DFT results

We ran r2SCAN+rVV10 on the polar Pca2₁ phase of HfO2 with 3.12 cat.% La and 3.12 cat.% Ta (cell relaxed to zero stress, single Hf30LaTaO64 SQS, all units switched together via the tetragonal structure) (remark: not checked against measurements) and found that its switching barrier is 76.5 meV per formula unit, its energy of the reversed state relative to the start, with the dopants left in place is -3.8 meV per formula unit and its spontaneous polarization (half the charge switched along c) is 53.2 μC/cm².